Computed values

At the HSEsol level, ZnZrHf3Mg (I4/mmm, #139) shows a computed band gap Eg of 0.00 eV.
According to optB88-vdW, AuIr5 (P4/mmm, #123) has a V/N of 15.2 Å3/atom.
According to DFT-HSE06, KRbS5 (Cm, #8) (at p = 4.5 GPa) has a computed band gap Eg of 2.25 eV.
At the M05 level, CdLi2GeSe2Te2 (Fmm2, #42) shows a computed band gap Eg of 2.47 eV.